Sc$_{4}$SbTe$_{4}$ (No. 12), neutral V$_\text{Te}$ (5-fold site), pure-element reservoirs, 27-atom supercell by HSE06 (remark: doubtful: it includes the strain energy of another functional's geometry) => E$_{form}$ 3.96 eV
Ge$_{2}$Si$_{2}$C (No. 8), (0 1 0)-oriented surface, film 7.2 angstroms in thickness by LDA => EA 4.91 eV
Ti$_{4}$Fe$_{2}$Ir$_{4}$Pd$_{2}$Zn$_{3}$Ga (No. 42) by BLYP => electronic DOS in a window of about ±0.4 eV centered on the Fermi energy 0.373 states/eV per atom
CsAc$_{2}$F$_{7}$ (No. 65), (1 0 0)-oriented surface, film 3.9 angstroms in thickness by HSE06 => EA 2.01 eV
Sc4Au2AgGa (R-3m) by PET-OMat-S (machine-learned potential) => isotropic shear modulus μ (Hill approximation) 33.12 GPa, E$_{VRH}$ 88.47 GPa, second-order elastic constant C$_{11}$ 144.2 GPa, second-order elastic constant C$_{12}$ 66.98 GPa, second-order elastic constant C$_{13}$ 58.03 GPa, second-order elastic constant C$_{33}$ 153.3 GPa
MgYPd$_{5}$P$_{2}$ (No. 123), Ni$_\text{Pd}$ (14-fold site), substitution level 1/20 by HSE06 (remark: doubtful: it includes the strain energy of another functional's geometry) => substitution energy 1.20 eV
Ba2MgBi2 (Cmc21), (110) surface, 14.4 Å film by LDA (remark: doubtful: it includes the strain energy of another functional's geometry) => surface energy 0.80 J/m2
CoRuNi$_{4}$Cu$_{6}$ (No. 8) by PBEsol => cell volume per atom 11.1 Å³ per atom
La$_{4}$SbSe$_{3}$ (No. 47), Cl$_\text{Se}$ (site 2 of 2), substitution level 1/12 by LDA (remark: doubtful: it includes the strain energy of another functional's geometry) => substitution energy 0.50 eV
ZrV$_{3}$N$_{4}$ (No. 221) by RPA@PBEsol (remark: doubtful: it includes the strain energy of another functional's geometry) => ΔH$_{mix}$ relative to ZrN (Fm-3m) and VN (Fm-3m) 95.72 meV/atom
FeCo$_{2}$Pt (No. 119), (1 0 0)-oriented surface, film 7.2 angstroms in thickness by HISS (remark: doubtful: it includes the strain energy of another functional's geometry) => surface energy 1.44 J/m2
ZrTi5 (P-62m), (10-10) surface, 8.9 Å film by r2SCAN => surface energy 2.11 J/m2
WMo4Si3 (I4/mcm) by PET-OMat-S (machine-learned potential) => isotropic shear modulus μ (Hill approximation) 123.3 GPa, E$_{VRH}$ 315.1 GPa, second-order elastic constant C$_{11}$ 446.3 GPa, second-order elastic constant C$_{12}$ 170.4 GPa, second-order elastic constant C$_{13}$ 120.6 GPa, second-order elastic constant C$_{33}$ 417.0 GPa
BiSb$_{2}$Te$_{4}$ (No. 166), 2D slab, layer count 1 by LDA => work function 4.49 eV
AuAgBiSe$_{3}$ (No. 11) by PET-OMAD-S (machine-learned potential) => lowest optical phonon frequency at Γ (imaginary shown as negative) 18.59 cm-1
Ba2ThCu2S5 (C2/m), (010) surface, 4.1 Å film by HSE06 => computed direct band gap 2.804 eV